DFT results

## a-InGaZnO (In:Ga:Zn = 1:4:1), O atom (bonded to 3 Ga; 2.64 Å from the defect) at interstitial H (charge -1; as H on metal; nearest metals Ga at 1.8 Å, In at 1.9 Å, Ga at 2.2 Å, Ga at 3.2 Å and Ga at 3.3 Å)
r2SCAN meta-GGA results
remark: such values missed their lab check; a learned potential made the glass; usually not the lowest form at this charge; includes a lasting rearrangement of the glass
oxygen-17 quadrupolar coupling C_Q: 6.02 MHz
EFG tensor asymmetry: 0.34

## H interstitial adjacent to the In-terminated InAs(001)/Al2O3 interface, 1.0 Å into the InAs from interface 2, the lower cation-terminated (001) face of InAs against Al2O3, bonded to 1 O at charge +1, bonded to 1 In at charge -1
HSE06 hybrid DFT results
remark: one site in one model; one charge is only metastable; not converged with the cell's size; its depth differs with its charge; this method missed its lab check; includes rebonding
mass-weighted distortion ΔQ (+1/-1): 13.8 amu^½ Å

## tungsten disilicide (I4/mmm), unsupported 3.12-nm-thick nanosheet with (001) faces, made, 24 atomic layers, Si termination top and bottom, bulk-truncated d_12(Si–W) = 1.29 Å
PBEsol on rescaled r²SCAN geometries results
remark: not checked against measurements
formation energy per atom relative to the parent bulk crystal at 0 K: 0.151 eV per atom
(E − E_bulk)/A at 0 K (A the nominal surface area): 2.82 J m-2

## nonpolar orthorhombic Pbcn polymorph of ZrO2 in which Y occupies 6.25% of the metal positions and Cl occupies 3.12% of the anion positions, fully relaxed Zr30Y2O62Cl2 supercell, one special quasi-random structure
HSE06 on r²SCAN+rVV10 geometries results
remark: not checked against measurements
calculated energy gap (counting any defect levels): 5.78 eV

## clean alpha-Al2O3 (0001), ordered monolayer of the phosphonic acid C11H26NO3P (R-PO(OH)2 → RPO3H* + H*, R = 11-aminoundecyl, H* on a surface anion), molecules packed at 3.41 per nm², 2 to a cell
BEEF-vdW on rev-vdW-DF2 geometries results
remark: not checked against measurements; protons moved, so the layer isn't quite the equation's product; includes a rearrangement of the surface
ΔE_rxn per molecule (vs uncoated surface + gas, negative if favourable): -4.06 eV

## amorphous Ga-Zn oxide (Ga:Zn = 1:5), O atom (bonded to 1 Ga and 2 Zn; 3.33 Å from the defect) at an O vacancy holding one H (charge +1; as H on metal; the missing O was bonded to 1 Ga and 2 Zn; nearest metals Ga at 1.7 Å, Zn at 1.9 Å, Zn at 2.1 Å, Ga at 3.2 Å and Zn at 3.2 Å)
r2SCAN meta-GGA results
remark: such values missed their lab check; a learned potential made the glass
oxygen-17 quadrupolar coupling C_Q: 4.75 MHz
EFG tensor asymmetry: 0.34

## MoCl4 adsorbed on Si-terminated Mo3Si(110) precovered with 7.4 Cl per nm², 1.35 nm² cell
optB88-vdW//rev-vdW-DF2 results
remark: the same calculation in rev-vdW-DF2 missed its lab check on clean surfaces; the layer rearranges into a higher form than its reference, and a lower one may exist
E_ads (negative if bound): -0.46 eV

## molybdenum monocarbide (P-6m2), Os diffusion by exchange with a vacancy, substitutional on the Mo site, paired with V_Mo
r2SCAN meta-GGA results
remark: not checked against measurements
solute–vacancy binding energy (positive = attractive): 0.30 eV

## ordered Ga0.25Al0.75P (P-43m), Ba dopant on an Al site, atomically ordered alloy
HSE06 hybrid DFT results
remark: a lower state may be missing; a further charge may be stable; not checked against measurements
lowest thermodynamically stable charge state: -1 e

## amorphous oxide of Ga and Zn in the atomic ratio 1:2, Zn atom (bonded to 3 O and 1 H; to 4 O without the defect; 1.94 Å from the defect) at an O vacancy holding one H (charge +1; as H on metal; the missing O was bonded to 1 Ga and 2 Zn; nearest metals Ga at 1.8 Å, Zn at 1.9 Å, Zn at 2.4 Å, Zn at 3.3 Å and Zn at 3.4 Å)
r2SCAN meta-GGA results
remark: not checked against measurements; a learned potential made the glass; without the cell's charged background, about 0.2 eV higher per unit of positive charge; with the core hole its sign may differ
initial-state Zn 1s core-level shift (CLS) from the mean Zn binding energy in the defect-free film: 0.90 eV
initial-state zinc 1s core-electron binding energy minus that of the same atom without the defect: 1.00 eV

## transition structure for gas-phase silyl-group transfer between SiH2I2 and SiHCl3 to form SiH2ISiCl3 and HI, via the spin-singlet route
ωB97X-D3(BJ) results
r(H–I) for the bond being formed: 2.12 angstrom
MBO(H···I) for the bond being formed: 0.26

## rhodium silicide (Pnma), Pd dopant on a Si site, Δμ_i ≤ 0 and vacancy E_f ≥ 0 as the only bounds on the rich limits, no limits from other compounds
PBEsol on r²SCAN geometries results
remark: not checked against measurements
solution energy of Pd under Rh-rich conditions, relative to bulk Pd: 1.33 eV
solution energy of Pd under Si-rich conditions, relative to bulk Pd: 3.10 eV